Calculated properties

crystal, symmetry, functional, formation energy [eV/atom]
Na2Si2O3Se2, P321, r²SCAN, -2.04